Calculations on HfMgF6 [R-3] with r2SCAN yield a G of 24.8 GPa and an elastic modulus of 44 GPa.

With r2SCAN, we obtain for rubidium dichloroiodate [Pa-3] a G of 2 GPa and an elastic modulus of 6 GPa.

With r2SCAN, we obtain for Li4K2O3 [P4/nmm] a G of 33 GPa and an elastic modulus of 79 GPa.

Calculations on ReCr2B [Cmcm] with r2SCAN yield a G of 176 GPa and an elastic modulus of 449 GPa.